Calculated properties

| compound | symmetry | system | method | remark | E_form [eV] |
|---|---|---|---|---|---|
| Ti2SbS | R3m | neutral Sb self-interstitial (Sb_i), 52-site supercell, all Δμ = 0 relative to the elemental phases | DFT-HSE06 | doubtful: it includes the strain energy of another functional's geometry | 5.7 |
| Ni4Ga3Ge | R3 | neutral N interstitial, 32-atom cell, from the pure elements | DFT (LDA) | doubtful: it includes the strain energy of another functional's geometry | 2.0 |
| TaNbC | P3m1 | neutral missing Ta atom (v_Ta), 27-site supercell, all Δμ = 0 relative to the elemental phases | DFT-HSE06 | doubtful: it includes the strain energy of another functional's geometry | 5.7 |
| Pb7SeTe6 | I4/mmm | neutral Pb vacancy (site 2 of 4), 28-atom cell, from the pure elements | AM05 | doubtful: it includes the strain energy of another functional's geometry | 1.6 |
| IrCo6Pt | P-6m2 | neutral Pt antisite on the Co site (Pt_Co) (site 1 of 2), 24-site supercell, all Δμ = 0 relative to the elemental phases | DFT-r2SCAN | - | 0.1 |
| CsAg3Br6 | P1 | neutral Ag self-interstitial (Ag_i), 30-site supercell, all Δμ = 0 relative to the elemental phases | r2SCAN+D3(BJ)-ATM | - | -0.8 |
| Ti4WAl2C3 | R3m | neutral W antisite on the Al site (W_Al) (next to 6 Al and 6 Ti), 40-site supercell, all Δμ = 0 relative to the elemental phases | DFT-r2SCAN | - | 2.4 |
| TiNbAlN | P-6m2 | neutral Nb antisite on the Al site (Nb_Al) (next to 6 Al and 6 Ti), 32-site supercell, all Δμ = 0 relative to the elemental phases | PET-OMat-S (machine-learned potential) | - | 0.9 |